Crystal	Symmetry	System	Functional	Remark	Result
the gas-phase dissociation Ge(tBu)Cl3 → GeCl3 + tBu	-	-	B2GP-PLYP-D3(BJ)//ωB97X-D3(BJ)	not checked against measurements	bond dissociation energy at 0 K 3.19 eV
MoCl4 adsorbed on Mo(110) precovered with 8.0 Cl per nm²	-	1.12 nm² cell	r2SCAN+rVV10//rev-vdW-DF2	the same calculation in rev-vdW-DF2 missed its lab check on clean surfaces; the layer rearranges into a higher form than its reference, and a lower one may exist; an adsorbed state may be short-lived; it may split as it lands	change in adsorption energy from the clean surface (positive if weaker) 5.38 eV
alpha-quartz SiO2	P3221	Ge on Si's site next to P on Si's site, charge 0, spin 1/2, about C1 symmetry, nucleus: O with 1 Si at 1.60 Å and 1 Ge at 1.78 Å, 1.78 Å from the atom with the most spin, the higher in isotropic coupling's size of 2 such	HSE06	this charge is never the stable one	isotropic ¹⁷O hyperfine coupling a -78.8 MHz; axial ¹⁷O hyperfine coupling b (A∥ = a + 2b) -5.68 MHz; quadrupole coupling eQVzz/h of ¹⁷O -6.32 MHz; field-gradient asymmetry η 0.29; net spin on the atom (in its Voronoi cell) 0.039 electrons; net s spin on the atom (in its PAW sphere) 0.009 electrons
Hf_Ga with added H near the a-Al2O3/a-InGaZnO4 interface	-	3.8 Å into the amorphous InGaZnO4 from interface 1	r2SCAN	one site in one model; shallow levels aren't counted; includes a wider rearrangement of the stack	stable charge across the gap of amorphous InGaZnO4 2 e
zinc blende GaN with Be on 2.08% of the cation sites and O on 2.08% of the anion sites	-	stress-free, one quasi-random Ga47BeN47O cell	r2SCAN+rVV10	-	effective coordination number of Ga 4.0; mean bond length of Ga 1.942 Å; effective coordination number of Be 3.1; mean bond length of Be 1.741 Å; effective coordination number of N 4.0; mean bond length of N 1.937 Å
the gas-phase dissociative electron attachment e⁻ + PH2(OMe) → PH(OMe)⁻ + H	-	-	CCSD(T)//ωB97X-D3(BJ)	not checked against measurements	thermochemical threshold energy at 0 K 2.46 eV
tetragonal GeO2	-	substitutional nitrogen impurity at the oxygen site, in its lowest form at each charge	r2SCAN	not checked against measurements	lowest principal value of the elastic dipole (positive if it expands the crystal) (charge -1, Fermi level at the valence band top) 2.4 eV; middle principal value of the elastic dipole (positive if it expands the crystal) (charge -1, Fermi level at the valence band top) 5.0 eV; highest principal value of the elastic dipole (positive if it expands the crystal) (charge -1, Fermi level at the valence band top) 6.4 eV
a-InZnO (In:Zn = 1:5)	-	12 In atoms, defect-free, quenched sample 2	r2SCAN	not checked against measurements; a learned potential made the glass	standard deviation over atoms of the initial-state In 1s shift 0.41 eV; lowest initial-state In 1s binding-energy shift (relative to their mean) -0.76 eV; highest initial-state In 1s binding-energy shift (relative to their mean) 0.59 eV